Calculated properties

monoclinic HfO2 (P21/c), Sn on Hf's site next to interstitial O, charge +1, spin 1/2, about C1 symmetry, nucleus: O with 3 Hf at 2.07 to 2.13 Å and 1 O at 2.18 Å, 2.18 Å from the atom with the most spin by HSE06 → principal ¹⁷O hyperfine value (smallest in size) -0.02 MHz, principal ¹⁷O hyperfine value (middle in size) 0.36 MHz, principal ¹⁷O hyperfine value (largest in size) -106 MHz, core-polarization part of the isotropic ¹⁷O hyperfine coupling 30.3 MHz
hydroxylated cubic bixbyite In2O3(111) (3.4 bridging OH/nm²), O atom (in CHO2; bonded to C, and to In of the surface; accepting an H bond from O; one of 2 alike) of reacted HCOOH (split into CHO2 (on In) and H (on O)), surface concentration Γ = 0.56 nm⁻² by PBEsol ΔSCF on r2SCAN+rVV10 geometries (remark: other products may be lower) → core-level O 1s binding energy (from the vacuum level of the adsorbate-free surface, calibrated to one measured line) 536.60 eV, core-level O 1s binding-energy shift (relative to the substrate's own line) 2.54 eV
SiMe3(NMe2) adsorbed on GaN(10-10), with one NH2 on each top Ga and one H on each top N, molecular adsorbate, areal density 1.01 nm⁻² by ωB97M-V//r2SCAN+rVV10 (remark: not checked against measurements) → adsorption energy (negative if bound) -0.65 eV
the reaction Ru(Me-amd)2(CO)2* + O* → Ru(Me-amd)(CO)2* + CH3NC(CH3)(O)NCH3* on Ru(0001), Me-amd: N,N'-dimethylacetamidinate by optB88-vdW//rev-vdW-DF2 (remark: this method puts whole depositions too far uphill; a ligand is bound by another atom than usual) → reaction energy (each species adsorbed separately) 0.70 eV
hydroxylated rutile SnO2 (110) surface with terminal and bridging OH densities of 4.7 and 4.7 nm⁻² respectively, reaction O-InCl2* + H2O → O-InCl(OH)* + HCl (co-reactant's ligand exchange; following O-H* + InCl3 → O-InCl2* + HCl; the grafted In is bonded to one O and one OH of the surface), cell cross-section 1.29 nm² parallel to the surface by rev-vdW-DF2//r2SCAN+rVV10 (remark: not checked against measurements; sensitive to the slab's thickness) → adsorption energy before reaction (negative if bound) -0.84 eV, reaction energy (from the separated reactants to the separated products, at the best site found) 0.46 eV, reaction energy (from the separated reactants to the adsorbed products, before desorption) 0.19 eV
Y/V-codoped HfO2 in the antipolar Pbca phase, 9.38 cation% Y and 9.38 cation% V, cell and ions relaxed to zero stress, single Hf26Y3V3O64 SQS cell by r2SCAN+rVV10 → mean Bader charge of Y 2.25 e, mean Bader charge of Hf 2.73 e, mean Bader charge of V 2.35 e, mean Bader charge of O -1.32 e
(CH3)2NNH2* → CH3N(CH2)NH2* + H* on EtCp-precovered Rh(111) (1.9 EtCp/nm²), 1.57 nm² of surface per periodic cell by RPBE//rev-vdW-DF2 → activation barrier from the adsorbed reactant 1.06 eV
Mg/Nb-codoped ZrO2 in the antipolar Pbca phase, 3.12 cation% Mg and 6.25 cation% Nb, cell and ions relaxed to zero stress, single Zr29Nb2MgO64 SQS cell by LDA (remark: not checked against measurements) → computed band gap (counting any defect levels) 3.19 eV
TS of the protolysis IrH(PF3)4(g) + HCl(g) → IrCl(PF3)4(g) + H2(g), along the singlet reaction coordinate by ωB97X-D3(BJ) → H-H distance (forming bond) 1.02 Å, H-H Mayer bond order (forming bond) 0.38
c-silicon, interstitial Cr complexed with a substitutional In dopant, 0 charge state, S = 5/2, near-C3v symmetry by PBEsol on HSE06 geometries → net spin on all the Cr atoms 3.29 electrons, net spin on all the In atoms 0.07 electrons, net spin on all the Si atoms 1.64 electrons
iridium (Ir) (#225), tantalum atoms randomly occupying iridium lattice sites, 12.0 for every 100 atomic sites of the perfect crystal by r2SCAN on PBEsol geometries → density of states at the Fermi level 0.76 states/(eV atom)
reduced-density amorphous SiO2, reaction Si-O + H2 → Si-H + H-O of one molecule with one Si-O bond, initial state with the molecule next to one representative site: d(Si–O) = 1.61 Å, ∠Si–O–Si = 146°, attacked Si neighbors 4 O, leaving O neighbors 2 Si by r2SCAN+rVV10 (remark: the glass is a bond-switching model) → distance from the attacked Si to the leaving O 1.61 Å, distance from the attacked Si to the molecule's attacking H 3.37 Å, distance from the molecule's attacking H to the transferred H 0.75 Å, distance from the leaving O to the transferred H 3.30 Å
one N atom on a free-standing trigonal-prismatic (1H) WS2 monolayer with one missing S in each face at the closest possible spacing by r2SCAN+rVV10 (remark: r2SCAN+rVV10 missed the one such barrier measured; bonds of the sheet break open; only between two bound sites, not for getting free; leaving the opening costs more) → barrier to pass through the sheet from where it lands 0.35 eV
non-crystalline AlOF, ligand transfer F* + Zn(CH3)2 → CH3* + ZnF(CH3), which hands CH3 to a top Al atom (originally bonded to 4 F and 2 O), simulation cell with a 1.39 nm² cross-section parallel to the surface by ωB97M-V//r2SCAN+rVV10 (remark: r2SCAN+rVV10 missed its lab check on barriers; a higher saddle may lie on the way; a lower path may exist; a more strongly bound state lies off this path; one site of one small amorphous model; the barrier may be largely the molecule's release from another site; the starting site has a lower form) → overall barrier (largest rise from any state to a later one, desorption included) 1.85 eV
NH2 on I/Mo(110) at an I precoverage of 6.2 atoms/nm², 1.12 nm² of surface per periodic cell by optB88-vdW//rev-vdW-DF2 (remark: the same calculation in rev-vdW-DF2 missed its lab check on clean surfaces) → formation energy (against NH3(g) and H2(g)) -0.88 eV, change in adsorption energy from the clean surface (positive if weaker) 0.38 eV
clean (11-20) AlN, reaction AsH3(g) → AsH2* + H* (dissociative adsorption; AsH2 goes to the Al atom and H to the N atom) at two bonded surface atoms (bare Al and bare N), calculated in a cell of 1.07 square nanometers by r2SCAN+rVV10 → As-Al distance at the transition state (a bond that the reaction forms) 2.72 Å, H-N distance at the transition state (a bond that the reaction forms) 1.45 Å, As-H distance at the transition state (a bond that the reaction breaks) 1.83 Å, lower bound on the transition state's imaginary frequency 1158 cm-1
the reaction Al(CH3)F* → AlF* + CH3* on Al-terminated Ni2Al3(10-11) by RPBE//rev-vdW-DF2 (remark: the barrier may be too low, as DFT didn't follow the whole path) → activation barrier from the adsorbed reactant 0.50 eV
amorphous oxide with a metal composition of In:Ga:Zn = 10:1:1, O atom (bonded to 4 In; 3.44 Å from the defect) at an O vacancy holding two H (charge +2; as one H on metal and a hydroxyl; the missing O was bonded to 3 In and 1 Ga; nearest metals Ga at 1.8 Å, In at 2.2 Å, In at 2.5 Å, In at 2.8 Å and In at 3.6 Å) by r2SCAN (remark: such values missed their lab check; a learned potential made the glass; includes a lasting rearrangement of the glass) → quadrupole coupling C_Q of ¹⁷O -3.19 MHz, field-gradient asymmetry η 0.10
reaction Al(C2H5)(acac)* → Al(C2H5)* + acac* on Al/Cu-terminated θ-CuAl2(101), acac: acetylacetonate by RPBE//rev-vdW-DF2 → activation barrier from the adsorbed reactant 0.97 eV
the gas-phase dissociative ionization e⁻ + AlF3(py) → AlF3⁺ + pyridine + 2 e⁻, py: pyridine by CCSD(T)//ωB97X-D3(BJ) (remark: not checked against measurements) → thermochemical threshold energy at 0 K 16.41 eV
I/TiN(100) with 8.4 I atoms nm⁻² adsorbed on the originally clean surface, reaction I(g) → I(surface), simulation cell with a 0.71 nm² cross-section parallel to the surface by r2SCAN+rVV10 (remark: not checked against measurements) → mean reaction energy (from zero up to this coverage) -2.39 eV
β-Ga2O3 (C2/m), Mg on Ga's site next to a vacancy of Ga, on the Ga site with 4 O neighbours at a mean 1.84 Å and the Ga site with 6 O neighbours at a mean 2.00 Å, net spin 1 μB at charge +1 and 2 μB at charge 0, in a metastable form at charge +1 and 0 by HISS (remark: the same atoms are lower as another defect; may be a broken-symmetry spin state; one charge is never the lowest (negative U); the pair isn't bound at some charges; the host also self-traps holes; such values missed their lab check) → vertical emission energy if radiative (hole capture at charge 0) 0.38 eV, vertical photoionization energy (hole release from charge +1) 3.14 eV
gas-phase dissociative electron attachment e⁻ + WCl5(OtBu) → WCl4(OtBu)⁻ + Cl by r2SCAN-D4//ωB97X-D3(BJ) (remark: not checked against measurements) → thermochemical threshold energy at 0 K 0.21 eV
amorphous indium zinc oxide with an atomic In:Zn ratio of 2:1, In atom (bonded to 5 O; 3.92 Å from the defect) at an O vacancy (charge 0; the missing O was bonded to 4 In; nearest metals In at 2.0 Å, In at 2.0 Å, In at 2.5 Å, In at 2.6 Å and In at 3.3 Å) by HSE06 on r2SCAN geometries (remark: such values missed their lab check, which had only other elements; a learned potential made the glass; it may ionize in a larger cell; includes a lasting rearrangement of the glass) → quadrupole coupling C_Q of ¹¹⁵In -247 MHz
transition state for F diffusion into Si/Ti-terminated Ti5Si3(0001), 2.1 F atoms per nm², between the lowest-energy surface and subsurface (depth ≤ 2.15 Å) sites by rev-vdW-DF2 → vibrational frequency of F in the fixed host (lower of two modes across the path) 409 cm⁻¹, vibrational frequency of F in the fixed host (higher of two modes across the path) 409 cm⁻¹
hydroxylated α-Al2O3(0001), with 15.3 bridging OH per nm², band of the torsion of CH3 bonded to Si (mixed with the skeletal bend at OH bonded to two Al; skeletal bend at Al bonded to six O; 4 modes per cell) at the reacting site before the step O-SiMe3* + Al2Me6 → O-Al2Me5* + SiMe4 (earlier: SiMe3(NMe2) binds at O-H and loses NMe2 as HNMe2), 1.4 nm² cell by rev-vdW-DF2 (remark: not checked against measurements; less sure, as it couples to atoms that were held) → infrared intensity (per cell, field normal to the surface) 9.9 km/mol
Dy2O3 (Ia-3), interstitial Au by r2SCAN with HSE06 band edges (remark: a lower state may be missing; the carriers may be the host's own; an unsure finite-size correction) → zero phonon line (electron capture at charge +3) 4.25 eV, relaxation energy (electron capture at charge +3) 1.31 eV, mean phonon energy (electron capture at charge +3) 63 meV, lower bound on the Huang Rhys factor (electron capture at charge +3) 20.8, classical barrier to nonradiative capture (electron capture at charge +3) 1.65 eV, emission width at 300 K (electron capture at charge +3) 0.74 eV
β-Si3N4(0001) with 6.0 NH2 and 6.0 NH per nm², band of the bend of CH bonded to two C and Ru (mixed with the skeletal bend at CH bonded to two C and Ru; the 4th highest in wavenumber of 4 such; 6 modes per cell) at the reacting site after the step N-H* + Ru(EtCp)(dmpd) → N-Ru(EtCp)* + Hdmpd (dmpd = 2,4-dimethylpentadienyl), 1.5 nm² cell by PBEsol (remark: such values missed their lab check in r2SCAN+rVV10; the product may have lower forms) → harmonic wavenumber (intensity-weighted mean) 838 cm-1
cubic aluminum arsenide, interstitial H complexed with a C atom occupying an As lattice site, defect charge of 0 by r2SCAN (remark: such values missed their lab check; one k-point can split like atoms by about 0.3 eV) → initial-state As 3d binding-energy shift from the perfect crystal (mean over 4 atoms 3.9 Å from the defect's centre, the lower in value of 2 sorts there) -0.06 eV, initial-state As 3d binding-energy shift from the perfect crystal (mean over 3 atoms 3.9 Å from the defect's centre, the higher in value of 2 sorts there) 0.26 eV, initial-state As 3d binding-energy shift from the perfect crystal (mean over 3 atoms 4.2 Å from the defect's centre) -0.13 eV
4H-SiC (P63mc), Be on Si's site next to Mg on Si's site, in its lowest form at each charge by HSE06 (remark: the spin is unsure; it may have changed its form; not checked against measurements) → transition level above the valence band top at -2% biaxial strain in the (001) plane (0/-1) 0.540 eV
zircon-type ZrSiO4, P atom occupying a Si lattice site complexed with a N atom occupying an O lattice site, Cs-symmetric defect, net charge 0 by PBEsol at r2SCAN's lattice → bond length N-P (at the defect) 1.567 Å
polar Pca2₁ HfO2 with cation-site Sc and anion-site H fractions of 6.25% and 3.12% respectively, cell and ions relaxed to zero stress, single Hf30Sc2O62H2 SQS cell by r2SCAN+rVV10 → mean Born effective charge of Sc 3.88 e, mean Born effective charge of Hf 5.18 e, mean Born effective charge of O -2.60 e, mean Born effective charge of H -0.97 e